Compound & Space group & Case & Theory & Remark & Surface energy [J/m2] \\
\hline
monoclinic ordered TlCl0.6Br0.4 & C2/m, No. 12 & (010) slab, 8.8 Å film & r2SCAN+SOC & doubtful: it includes the strain energy of another functional's geometry & 0.15 \\
orthorhombic yttrium(III) selenide (Y2Se3) & Fddd, No. 70 & (001) slab, 12.1 Å film & SG4 & doubtful: it includes the strain energy of another functional's geometry & 0.47 \\
hexagonal chromium monogermanide (CrGe) & P6/mmm, No. 191 & (10-10) slab, 18.6 Å film & PET-OMat-S (machine-learned potential) & - & 1.65 \\
Y3NiIn3Sn2 & P-62m & (10-10) surface, 13.0 Å film & mBEEF & doubtful: it includes the strain energy of another functional's geometry & 0.78 \\
Cs2TlCl5 & I4mm & (100) surface, 7.7 Å film & DFT (PBEsol) & - & 0.09 \\
RbCuFCl2 & I4/mcm & (100) surface, 14.6 Å film & PET-MAD-S 1.6 (machine-learned potential) & - & 0.25 \\
Hf4InGaN2 & P-6m2 & (11-20) surface, 4.8 Å film & DFT (PBEsol) & - & 2.00 \\
monoclinic BaScAuTe3 & P21/m, No. 11 & (010) slab, 13.0 Å film & DFT (PBEsol) & - & 0.50 \\
trigonal Fe2Co3Ga & P-3m1, No. 164 & (10-10) slab, 3.4 Å film & HSE06 hybrid DFT & doubtful: it includes the strain energy of another functional's geometry & 2.27 \\
NpB12 & Fm-3m & (001) surface, 11.1 Å film & HSE06 hybrid DFT & doubtful: it includes the strain energy of another functional's geometry & 4.06 \\
tetragonal lithium oxide (Li2O) & P42/mnm, No. 136 & (001) slab, 9.2 Å film & HSE06 hybrid DFT & - & 1.23 \\
SrAgCrTe3 & P21/m & (010) surface, 8.4 Å film & DFT (PBEsol) & - & 0.59 \\
orthorhombic HfPt3Pd4 & Immm, No. 71 & (010) slab, 9.9 Å film & r2SCAN meta-GGA & - & 2.03 \\
rhombohedral NaLuO2 & R-3m, No. 166 & (11-20) slab, 9.9 Å film & r2SCAN+D3(BJ) & doubtful: it includes the strain energy of another functional's geometry & 1.87 \\
D022 TaNi3 & I4/mmm & (100) surface, 7.2 Å film & HSE06 hybrid DFT & doubtful: it includes the strain energy of another functional's geometry & 2.94 \\
monoclinic CsRbIn2O2 & Cm, No. 8 & (010) slab, 5.3 Å film & r2SCAN+D3(BJ)-ATM & doubtful: the cells may differ in a second way, such as a distortion that only some of them made, so their differences needn't come from the stated change & 0.37 \\
tetragonal PdCrO4 & I41md, No. 109 & (110) slab, 8.9 Å film & HISS & doubtful: it includes the strain energy of another functional's geometry & 1.39 \\
Ti6Sn2O & Fm-3m & (111) surface, 14.3 Å film & DFT (PBEsol) & - & 1.75 \\
monoclinic K2PuCl6 & C2/m, No. 12 & (001) slab, 12.0 Å film & HSE06 hybrid DFT & doubtful: it includes the strain energy of another functional's geometry & 0.08 \\
monoclinic Ca3Ag2F8 & P2/m, No. 10 & (100) slab, 13.3 Å film & r2SCAN meta-GGA & - & 0.34 \\
tetragonal Hf6MoAl & I4/mmm, No. 139 & (100) slab, 6.8 Å film & MACE-MPA-0 (machine-learned potential) & - & 1.76 \\
orthorhombic YWB4 & Pbam, No. 55 & (010) slab, 17.4 Å film & HSE06 hybrid DFT & doubtful: it includes the strain energy of another functional's geometry & 2.88 \\
tetragonal NbRh4Al5 & P4/mmm, No. 123 & (110) slab, 6.3 Å film & r2SCAN meta-GGA & - & 2.07 \\
orthorhombic HfPtGe & Pnma, No. 62 & (001) slab, 7.6 Å film & DFT (PBEsol) & - & 2.24 \\
orthorhombic potassium hydrosulfide (KHS) & Cmcm, No. 63 & (100) slab, 9.3 Å film & HSE06 hybrid DFT & - & 0.15 \\
tetragonal FePd2Au & P4/mmm, No. 123 & (110) slab, 7.8 Å film & DFT (PBEsol) & - & 1.77 \\
orthorhombic copper germanium sulfide (Cu2GeS3) & Cmc21, No. 36 & (110) slab, 11.1 Å film & DFT (PBEsol) & - & 0.43 \\
tetragonal NiAg2Al4 & I4mm, No. 107 & (100) slab, 5.7 Å film & HSE06 hybrid DFT & doubtful: it includes the strain energy of another functional's geometry & 0.92 \\
orthorhombic IrPTe & Pbca, No. 61 & (001) slab, 6.1 Å film & DFT-LDA & doubtful: it includes the strain energy of another functional's geometry & 0.98 \\
orthorhombic LaAuAl & Imm2, No. 44 & (100) slab, 9.2 Å film & HSE12s & doubtful: it includes the strain energy of another functional's geometry & 1.23 \\
Cd2HgSSe2 & Cmc21 & (010) surface, 7.4 Å film & r2SCAN meta-GGA & - & 0.27 \\
La4SnSe3 & I4/mmm & (100) surface, 15.4 Å film & HISS & doubtful: it includes the strain energy of another functional's geometry & 0.54 \\